First-principles data

Task: estimate the LDA result for HfV4 (space group C2/m).
Answer: mean density of states in a window of roughly ±0.2 eV centred on EF 1.542 states/eV per atom

Q: What does PBEsol+D3(BJ) give for Ba4P2S (space group Cmce) (remark: doubtful: it includes the strain energy of another functional's geometry)?
A: The formation enthalpy is -1.19 eV atom⁻¹.

Task: estimate the r2SCAN result for orthorhombic TaMo5 (space group Cmmm, #65) (at p = 10 GPa).
Answer: cell parameter a 4.431 Å, b-axis length 9.407 Å, lattice parameter c 4.437 Å, mass density 11.86 g/cm³, average distance from each atom to its closest neighbor 2.704 Å and distance from molybdenum to the closest atom in its first coordination shell 2.691 Å

Q: What does PET-OMAD-S (machine-learned potential) give for monoclinic HfZr3Ta2N6 (space group C2, #5)?
A: The formation enthalpy is -1.69 eV atom⁻¹.

Q: What does SevenNet-0 (machine-learned potential) give for rhombohedral Zn7STe6 (space group R-3m, #166) (remark: without LO-TO splitting)?
A: The top zone-centre optical mode is 169 1/cm.

Q: What does r2SCAN give for cubic AgBC4N4 (silver tetracyanoborate) (space group P-43m, #215) (+2.25% axial strain in the [111] direction)?
A: The static dielectric constant ε0 is 3.1.

Task: estimate the EAM (force field) result for MoNi2 (space group Fd-3m).
Answer: mean atomic volume 12.8 A^3/atom

Q: What does PET-OMAD-S (machine-learned potential) give for Ti2ZnGe3 (space group Amm2) (-1% biaxial strain in the (100) plane)?
A: The mean atomic volume is 15.1 A^3/atom.

Q: What does RPA@PBEsol give for tetragonal NiCoGa2 (space group P4/mmm, #123) (remark: doubtful: it includes the strain energy of another functional's geometry)?
A: The formation enthalpy is -0.30 eV atom⁻¹.

Task: estimate the r2SCAN result for tetragonal La2PdZnAs2O2 (space group P-4m2, #115).
Answer: cell parameter a 4.106 Å, lattice parameter c 8.921 Å, mass density 6.972 g/cm³, average distance from each atom to its closest neighbor 2.461 Å, distance from arsenic to the closest atom in its first coordination shell 2.538 Å and distance from As to its farthest first-shell neighbor 2.538 Å

Task: estimate the PBEsol result for rhombohedral SnGe4SSe4 (space group R3m, #160) (-2% axial strain in the [0001] direction) (remark: doubtful: it relaxed to a cell whose proportions differ from the given one's by over 8%).
Answer: strain energy 1.250 meV/atom and σ_uniaxial (tensile > 0) -0.941 GPa

Q: What does AM05 give for tetragonal MnPd5P (space group P4/mmm, #123) (remark: doubtful: it includes the strain energy of another functional's geometry)?
A: The formation enthalpy is -0.44 eV atom⁻¹.

Task: estimate the r2SCAN result for tetragonal Sn8PbSi (space group I-4, #82) (in the unit cell of Sn8GeSi).
Answer: theoretical bandgap energy 0.00 eV

Q: What does PBEsol give for rhombohedral MgCdPt2O6 (space group R3, #146) (in the unit cell of MgZnPt2O6) (remark: without LO-TO splitting)?
A: The top zone-centre optical mode is 681 1/cm.

Task: estimate the MACE-MPA-0 (machine-learned potential) result for cubic SrMgLa2 (space group Fm-3m, #225).
Answer: formation enthalpy 0.12 eV atom⁻¹

Q: What does HSE06 give for monoclinic Rh2CuAl5 (space group Pm, #6)?
A: The mean density of states in a window of roughly ±0.2 eV centred on EF is 0.213 states/eV per atom.

Q: What does rSCAN give for tetragonal TaTiRu3Co3 (space group P4mm, #99)?
A: The mean atomic volume is 12.9 A^3/atom.

Task: estimate the HSE06 result for orthorhombic Rb2Cu2SSe (space group Amm2, #38).
Answer: theoretical smallest valence-to-conduction band gap at the same k-point 2.687 eV

Task: estimate the r2SCAN result for cubic boron nitride ([110]–[001] shear strain: +2.25%).
Answer: average distance from each atom to its closest neighbor 1.549 Å, distance from nitrogen to the closest atom in its first coordination shell 1.549 Å and distance from N to its farthest first-shell neighbor 1.581 Å

Q: What does optB88-vdW give for orthorhombic Mg3Y6Cu2Ni (space group Cmmm, #65) ((010)-plane biaxial strain: -1%)?
A: The theoretical bandgap energy is 0.00 eV.

Q: What does r2SCAN give for orthorhombic Ba2Bi3 (space group Immm, #71) ((001)-plane biaxial strain: +2%)?
A: The lowest zone-center optical phonon frequency (negative if imaginary) is 41.96 1/cm.

Task: estimate the PBEsol result for rhombohedral InAl4AsSb4 (space group R3m, #160) (-0.75% axial strain in the [11-20] direction).
Answer: strain energy 0.342 meV/atom and σ_uniaxial (tensile > 0) -0.514 GPa

Q: What does r2SCAN give for orthorhombic Ti3VCN (space group Imm2, #44)?
A: The lowest zone-center optical phonon frequency (negative if imaginary) is 203.4 1/cm.

Task: estimate the r2SCAN result for rhombohedral PtZnF6 (space group R-3, #148) (remark: without LO-TO splitting).
Answer: top zone-centre optical mode 619 1/cm